First-principles data

FeMn4 (I4/m), at 12 GPa
functional: DFT-PBEsol
volume: 10.0 Å³/atom

PtCoO2 (R-3m), +1.5% shear strain between [0001] and [11-20]
functional: hybrid DFT (HSE06)
density of states within about 0.2 eV of the Fermi level: 0.063 states/eV per atom
energy relative to the unstrained cell: 0.649 meV/atom
shear stress: 1.363 GPa

Ti3In2Al (P4/mmm)
functional: DFT (r2SCAN)
energy of formation: -0.32 eV/atom

CdZn4SeTe4 (Imm2)
functional: DFT-PBEsol
remark: doubtful
mean electronic relative permittivity: 8.853
long-wavelength refractive index (mean over directions): 2.975

CaMgPH (P4/nmm)
functional: DFT (r2SCAN)
energy of formation: -0.90 eV/atom

intermetallic CaYIr2Al (C2)
functional: HSE12s
calculated band gap: 0.00 eV

intermetallic Y2ZnIn (P4/mmm)
functional: HISS
volume: 24.6 Å³/atom

Mg4TaNbN6 (C2)
functional: DFT (r2SCAN)
remark: without LO-TO splitting
top optical phonon: 807 cm-1